Calculated properties

[HSE06-D3(BJ)//r²SCAN+rVV10] β-phase Si3N4(0001) at coverages of 6.0 NH2 nm⁻² and 6.0 NH nm⁻², reaction N-H* + SiH2Cl2 → N-SiHCl2* + H2 (first ligand exchange), in-plane supercell area of 1.50 nm²: calculated HOMO–LUMO gap of the thin slab before reaction (including surface states) = 4.14 eV, energy of the slab's highest occupied state with respect to vacuum prior to reaction = -4.87 eV, lowest unoccupied eigenvalue of the slab prior to the step (E_vac = 0) = -0.73 eV
[HSE06 (relaxed in HSE06)] substitutional F at the O site in a-InGaZnO with In:Ga:Zn = 2:1:2, where the removed O had bonds to Ga (1.94 Å), Zn (1.98 and 1.99 Å) and In (2.22 Å) (remark: a learned potential made the glass; not checked against measurements; one site in one model): reaction energy for filling the oxygen vacancy with ½F2 (charge state 0 → +1, Fermi level at the CBM, negative if favorable) = -4.85 eV
[HSE06] sapphire (aluminum oxide), Mg substitutional on Al (remark: a lower state may be missing; a further charge may be stable; not checked against measurements): minimum stable charge state = -1 e
[GGA-PBEsol] wurtzite GaN with Sr on 12.5% of the cation sites and Ge on 12.5% of the cation sites, stress-free, one quasi-random Ga36Sr6Ge6N48 cell, single domain (remark: not checked against measurements; the gap is narrow, which makes responses unsure): stiffness coefficient C11 = 257 GPa, stiffness coefficient C12 = 115 GPa, stiffness coefficient C13 = 91 GPa, stiffness coefficient C33 = 281 GPa, stiffness coefficient C44 = 69 GPa
[LDA] a 5-layer stack of GaSe in AbbA BccB CaaC AbbA BccB stacking, sites lettered from the bottom, anions in capitals (remark: not checked against measurements): distance between neighboring atomic planes at the interface of layers 1 and 2 from the bottom = 3.096 Å, distance between neighboring atomic planes at the interface of layers 2 and 3 from the bottom = 3.095 Å, distance between neighboring atomic planes at the interface of layers 3 and 4 from the bottom = 3.096 Å, distance between neighboring atomic planes at the interface of layers 4 and 5 from the bottom = 3.096 Å
[transition-state theory on rev-vdW-DF2//r²SCAN+rVV10] a-SiO2 with a surface OH coverage of 4.1 per nm², reaction O-H* + HfCl4 → O-HfCl3* + HCl at a full inhibitor layer of 1,3-diisopropylimidazol-2-ylidene (bound by IiPr + H* → C9H17N2*; 0.7 per nm²), 1.45 nm² supercell, gas pressure 10 Pa (remark: not checked against measurements; one patch of a glass that a learned potential made; the slab has a lower form; with estimated vibrations): log10 of net reaction events per site per second at 150 °C, disregarding competing reactions = 0.4, log10 of net reaction events per site per second at 250 °C, disregarding competing reactions = 2.8, log10 of net reaction events per site per second at 350 °C, disregarding competing reactions = 3.9
[PBEsol (partly with r²SCAN force constants) + T-matrix and Boltzmann transport] zinc blende gallium(III) arsenide, B substitutional on As, defect charge -2, concentration 1e20 cm⁻³, carrier-phonon scattering not included (remark: the same calculation in r2SCAN missed its lab check on dopants that give free carriers; the defect's scattering is probably a little low): κ_lat at 300 K with boundary scattering (L = 20 nm) = 5.03 W/m-K, κ_lat at 300 K with boundary scattering (L = 100 nm) = 10.3 W/m-K, κ_lat at 300 K with boundary scattering (L = 1000 nm) = 19.2 W/m-K
[one-shot HSE06 on r²SCAN+rVV10 orbitals and geometries] freestanding (111)-oriented HfO2 thin film 5 cation layers thick, cut from the ferroelectric orthorhombic Pca2_1 phase, c-axis polarization, 6 H2O added to each side of the slab, in-plane cell area 45 Å² (remark: the same calculation in r2SCAN+rVV10 missed its lab check; includes the effect of the field from its faces' net charge): energy of adsorption on the initially bare film, per H2O (negative when energetically favoured) = -0.830 eV